{"formula": "trigonal AlNb4VN6", "sg": "P3m1", "xc": "MACE-MPA-0 (machine-learned potential)", "elastic modulus C44 [GPa]": 144.3}